DFT results

interstitial H near the interface of amorphous La2O3 on amorphous SiO2, 3.5 Å into the amorphous SiO2 from interface 2, bonded to 1 O at charge +1, bonded to 1 Si at charge -1, Fermi level at the VBM of amorphous La2O3, against H2 molecules by DFT-HSE06 (remark: one site in one model; its depth differs with its charge; not checked against measurements) -> formation energy (charge -1) 4.02 eV
zincblende GaSb, Sc substituting for Ga by DD-RSH-CAM -> only stable charge 0.00 e
polar orthorhombic ZrO2 (space group 29) with cation-site Zn at 3.12% and compensating O vacancies on 1.56% of the O sublattice, ε = -2% (biaxial), (001) film, Zr31ZnO63 SQS supercell, uniform P reversal, oxygen moving across the cation planes via a Pbcm structure by DFT-PBEsol (remark: the same calculation in r2SCAN+rVV10 missed its lab check; real films switch at far lower fields) -> intrinsic coercive field from the path's steepest slope (forward) 15.4 MV/cm, intrinsic coercive field from the path's steepest slope (backward) 16.2 MV/cm
the reaction Si2H6* + Cl* → SiH3SiH2* + HCl* on Si-terminated NiSi2(111) precovered with 8.7 Cl per nm², 1.15 nm² cell by rev-vdW-DF2 (remark: not checked against measurements; the surface itself rearranges; the layer rearranges into a higher form than its reference, and a lower one may exist) -> reaction energy (each species adsorbed separately) 0.62 eV
non-crystalline In-Zn oxide of metal composition In:Zn = 5:1, O atom (bonded to 4 In; 3.31 Å from the defect) at interstitial H (charge -1; as H on metal; nearest metals Zn at 1.8 Å, In at 2.0 Å, In at 3.3 Å, In at 3.3 Å and In at 3.4 Å) by DFT-r2SCAN (remark: not checked against measurements; a learned potential made the glass; usually not the lowest form at this charge; without the cell's charged background, about 0.2 eV higher per unit of positive charge; with the core hole its sign may differ) -> initial-state O 1s binding-energy shift (relative to its element's mean in the defect-free film) -0.23 eV, initial-state O 1s binding-energy shift (relative to the same atom without the defect) -0.22 eV
monoclinic Ga2O3, C substituting for O neighboring Be substituting for Ga, charge 0, spin 1/2, on the Ga site with 4 O at a mean 1.84 Å and the O site with 3 Ga at a mean 1.87 Å, about C1 symmetry, nucleus: Ga with 3 O at 1.83 to 1.89 Å and 1 C at 1.96 Å, 1.96 Å from the atom with the most spin by PBEsol on HSE06 geometries (remark: this charge is never the stable one; the isotropic part lacks core polarization) -> isotropic ⁶⁹Ga hyperfine coupling a -29.0 MHz, axial ⁶⁹Ga hyperfine coupling b (A∥ = a + 2b) 10.3 MHz
silanol-terminated SiO2(101) in the α-cristobalite structure, αOH = 4.9 OH/nm² (single silanols only), reaction O-Fe(iPr-amd)* + HCOOH → O-Fe(O2CH)* + HiPr-amd (co-reactant's ligand exchange; following O-H* + Fe(iPr-amd)2 → O-Fe(iPr-amd)* + HiPr-amd; the grafted Fe is bonded to one O and one OH of the surface; iPr-amd = N,N'-diisopropylacetamidinato), 1.63 nm² simulation cell by transition-state theory on r2SCAN+rVV10 (remark: this method missed its lab check on barriers; a lower path may exist; the products lie above the transition state) -> log10 of the rate constant of crossing the barrier in s⁻¹ (from the adsorbed state, 100 °C) 11.2, log10 of the rate constant of crossing the barrier in s⁻¹ (from the adsorbed state, 200 °C) 11.6, log10 of the rate constant of crossing the barrier in s⁻¹ (from the adsorbed state, 300 °C) 11.9, log10 of the rate constant of crossing the barrier in s⁻¹ (from the adsorbed state, 400 °C) 12.0
reaction Ti(CH3CH(CH3)O)4* → Ti(CH3CH(CH3)O)3(CH3C(CH3)O)* + H* on Si/Ti-terminated C54-TiSi2(131) (axes a < b < c) by harmonic transition-state theory on optB88-vdW//rev-vdW-DF2 (remark: the same calculation in rev-vdW-DF2 missed its lab check on barriers) -> log10 of the forward rate constant in s⁻¹ (200 °C) 0.3, log10 of the forward rate constant in s⁻¹ (300 °C) 2.5, log10 of the forward rate constant in s⁻¹ (400 °C) 4.0, log10 of the backward rate constant in s⁻¹ (300 °C, per site at unit coverages) 5.1, log10 of the reaction probability per collision from the gas (300 °C) 0.0
CrF3(01-12) (5-fold-coordinated site), reaction Cr* + 3 F* + 2 SiCl4(g) → Cr vacancy + CrFCl2(g) + 2 SiFCl3(g) at a top Cr atom (originally bonded to 5 F), in-plane supercell area: 1.27 nm2 by r2SCAN+rVV10 (remark: this method missed its lab check on which materials etch; includes a rearrangement of the surface) -> overall reaction energy per atom removed 4.93 eV
(111) face of TiN with NH filling all positions of the missing next nitrogen layer, Ti atom (in F3Ti; bonded to 3 F, and to N of the surface) of the adsorbed product of the step N-H* + TiF4 → N-TiF3* + HF, adsorption density 1.08 nm⁻² by r2SCAN+rVV10 (remark: an idealized termination; the product may have lower forms) -> bond length Ti-F 1.80 Å, bond length Ti-N (to the surface) 1.81 Å, height above the adsorbate-free surface's top heavy atom 1.9 Å
Ca,Nb co-doped antipolar orthorhombic Pbca HfO2 with 3.12% Ca and 6.25% Nb on the cation sites, zero pressure, one Hf29Nb2CaO64 SQS by r2SCAN+rVV10 (remark: not checked against measurements) -> shortest edge of the pseudocubic cell 4.990 Å, middle edge of the pseudocubic cell 5.051 Å, longest edge of the pseudocubic cell 5.220 Å
non-crystalline Ti48Al12O40, quenched from the melt, no thermal motion by r2SCAN + Kubo-Greenwood on PBEsol geometries (remark: this method missed its lab check on glasses; the true value may be far higher, owing to localization; a learned potential made the glass) -> residual resistivity 326 μΩ cm
amorphous SnO2, reaction Sn-O + H2O → Sn-OH + H-O of one molecule with one Sn-O bond, at one 2.22 Å bond picked as typical, with the attacked Sn bonded to 7 O, and the leaving O to 3 Sn at angles of 113° and 139° to the bond by r2SCAN+rVV10 (remark: this method missed its lab check on reaction energies; a learned potential made the glass; other bonds change too; the search is unsure in glasses with a metal; the attacked bond doesn't fully break) -> free energy of reaction (each gas at 1 bar, 25 °C) 1.31 eV, free energy of reaction (each gas at 1 bar, 400 °C) 1.96 eV, free energy of reaction (each gas at 1 bar, 900 °C) 2.80 eV
amorphous In-Zn oxide (In:Zn = 1:2), O atom (bonded to 4 Zn; 3.82 Å from the defect) at an O vacancy with one H 2.5 Å away (charge -1; as H on metal; the missing O was bonded to 1 In and 3 Zn; the metals nearest to the vacant site are In at 1.6 Å, Zn at 1.8 Å, Zn at 1.8 Å, Zn at 2.1 Å and In at 3.4 Å) by LAK on r2SCAN geometries (remark: such values missed their lab check; a learned potential made the glass; it may ionize in a larger cell; metals trap two of the electrons, and in HSE06 such forms are almost never as stable as charge +1) -> quadrupole coupling C_Q of ¹⁷O 2.60 MHz
GaP (F-43m), Te on P's site at the Ga core of the Lomer edge dislocation, Burgers vector 1/2⟨110⟩, line along ⟨110⟩, glide plane (001), core structure: 5/7 ring, one defect per 15.4 Å of line by dielectric-dependent r2SCAN hybrid on r2SCAN geometries (remark: the same calculation in r2SCAN missed its lab check in Si; includes the potential of a charged line, which depends on the cell; the crystal between the cell's cores is strongly sheared) -> binding energy to the dislocation (positive if they attract, charge +1) 1.34 eV
BAs (F-43m) at 6.25% Sn occupancy of the B site (2.3×10²¹ Sn atoms per cm³), periodically repeated neutral dopants, lattice constants fixed at the undoped r2SCAN values, no SOC by TASK on r2SCAN geometries (remark: the same calculation in HSE06 missed its lab check) -> calculated change in the band gap on doping (between the host-like band edges) -0.256 eV
w-InN, Cd substituting for In by DD-RSH-CAM (remark: a charge may not be stable; a further charge may be stable; this method missed its lab check) -> lowest stable charge -1 e
bare RuAl(110) surface, C atom (in C14H17Ru; bonded to H, 2 C and Ru, and to Ru of the surface) of reacted Ru(EtCp)2 (split into C14H17Ru (on Al and Ru) and H (on Ru)), adsorption density 1.00 nm⁻² by RPBE ΔSCF on r2SCAN+rVV10 geometries (remark: not checked against measurements; other products may be lower) -> core-level C 1s binding-energy shift (relative to C bonded to H, 2 C and Ru in gaseous Ru(EtCp)2, the lower in binding energy of 2 such, after adding the adsorbate-free surface's work function) -0.68 eV
non-crystalline Ga-Zn oxide of metal composition Ga:Zn = 1:5, O atom (bonded to 1 Ga and 3 Zn; 2.76 Å from the defect) at an O vacancy with one H 2.4 Å away (charge -1; as H on metal; the missing O was bonded to 4 Zn; the metals nearest to the vacant site are Zn at 1.6 Å, Zn at 1.6 Å, Zn at 1.8 Å, Zn at 2.3 Å and Zn at 3.2 Å) by DFT-r2SCAN (remark: such values missed their lab check; a learned potential made the glass; the structure isn't a minimum in HSE06; it may ionize in a larger cell; metals trap two of the electrons, and in HSE06 such forms are almost never as stable as charge +1) -> quadrupole coupling C_Q of ¹⁷O 4.82 MHz, field-gradient asymmetry η 0.36
two-atom system of uncharged La and Re in free space, lowest-energy electronic state found by scalar-relativistic r2SCAN -> highest occupied orbital energy (1.5 Å apart) -3.70 eV, highest occupied orbital energy (1.6 Å apart) -3.20 eV, highest occupied orbital energy (1.8 Å apart) -3.23 eV, highest occupied orbital energy (2 Å apart) -3.28 eV, highest occupied orbital energy (2.2 Å apart) -3.47 eV
a single Al adatom at a B step (with a triangular microfacet), with Mn in every second site of its edge, of Al(111) by transition-state theory on r2SCAN+rVV10 with PBEsol's prefactor (remark: this method missed its lab check on barriers; the added element's arrangement is assumed) -> rate per path of descending the step by a hop (25 °C) 5.9e+06 s⁻¹, rate per path of descending the step by a hop (100 °C) 6.5e+07 s⁻¹, rate per path of descending the step by a hop (250 °C) 1e+09 s⁻¹, rate per path of descending the step by a hop (400 °C) 4.6e+09 s⁻¹
Ag_Zr substitutional defect in amorphous ZrB2, unweighted average over sites by RPBE on r2SCAN geometries (remark: not checked against measurements; a learned potential made the glass; some hops differ from the host atom's; some hops end in hardly any well; sites were chosen for an easy hop of the host's atom) -> activation energy of the vacancy hop relative to Zr's own (barrier difference less binding) -1.29 eV
solid Hf(C9H19O4Si2)2(OSiMe3)2 (C9H19O4Si2 has SMILES C[Si](C)(C)OC(=O)C=C([O-])O[Si](C)(C)C), molecular crystal, space group C2/c, 2 formula units per primitive cell, hypothetical packing copied from the Zr analogue by rev-vdW-DF2 (remark: this method missed its lab check on differences between like compounds) -> change in zero-point energy on sublimation -6.7 kJ/mol
bare CoSi2(111), ending in a Si-Co-Si trilayer, surface Co atom (bonded to 7 Si, and to Ti of the adsorbate; 0.5 Å below the adsorbate-free surface's top heavy atom) beside intact adsorbed TiBr4, coverage 0.91 per nm² by RPBE ΔSCF on r2SCAN+rVV10 geometries (remark: its lab check passed, but had no case like this; partly dissociated, with a bond stretched by over 18%; at best metastable, as a reacted form is lower) -> core-level Co 2p3/2 binding-energy shift (relative to the substrate's own line) 0.26 eV